First-principles data

With r2SCAN+U, we obtain for Fe$_{3}$Cr$_{2}$Ti(PO$_{4}$)$_{6}$ (P1) a V/N of 12.0 Å³ per atom. Calculations on Y$_{3}$PtAl$_{3}$Sn$_{2}$ (P-62m) with r2SCAN yield a V/N of 21.9 Å³ per atom.